Simulation summary

Calculations on the gas-phase protolysis Nb((CH3)3CN)(N(CH3)2)3 + N2H4 → Nb((CH3)3CN)(N(CH3)2)2(NH2NH) + HN(CH3)2 with ωB97X-D3(BJ) yield a length of the newly formed Nb–N bond in the first product of 2.00 Å, a Mayer bond order (MBO) of the newly formed Nb–N bond in the first product of 0.93, a Hirshfeld partial charge on the Nb atom of the first product of 0.77 e, a r(H–N) for the bond formed in the second product of 1.01 Å and a Mayer bond order (MBO) of the newly formed H–N bond in the second product of 0.98. Calculations on the third transition state in the aqueous cleavage of the Nb-N bond of NbO(OH)2-NHNbO(OH)2 (a cluster model of the oxidised surface of a nitride of Nb) by H2O2 (keeping its O-O bond) (3 further explicit waters, etchant at 1 mol/L, a path on which the metal first binds the new group; at this point: Nb-N breaks and H transfer) with B3LYP-D4/C-PCM yield a d(Nb–N) for the bond to the leaving group of 2.588 Å and an abs(ν<sub>imag</sub>) of 552 cm-1. With ωB97X-D3(BJ), we obtain for the vapor-phase protonolysis of Nb(N(CH<sub>3</sub>)<sub>2</sub>)5 with CH<sub>3</sub>OH, yielding Nb(N(CH<sub>3</sub>)<sub>2</sub>)4(CH<sub>3</sub>O) + HN(CH<sub>3</sub>)<sub>2</sub> a reacting Nb-N bond length in reactant 1 of 2.03 Å, a Mayer bond order of the reacting Nb-N bond in the first reactant of 0.93, a Hirshfeld stockholder charge of the first reactant's niobium atom of 0.85 e, a length of the reacting H–O bond in the second reactant of 0.96 Å and a Mayer bond order of the second reactant's reacting hydrogen–oxygen bond of 0.98. Calculations on an intermediate of the gas-phase ligand exchange Nb((CH3)3CN)(N(CH3)2)3 + SiH2I2 → Nb((CH3)3CN)(N(CH3)2)2I + SiH2IN(CH3)2 (2S+1 = 1, both reactant-side and product-side bonds present) with ωB97X-D3(BJ) yield a Nb-N bond length (bond that breaks during the reaction) of 2.24 Å, a MBO of the Nb–N bond that breaks in the reaction of 0.43, a Si-I bond length (bond that breaks during the reaction) of 2.52 Å, a MBO of the Si–I bond that breaks in the reaction of 0.86, a Nb–I distance (bond formed in the reaction) of 2.97 Å and a Nb–I Mayer BO (bond made in the reaction) of 0.51.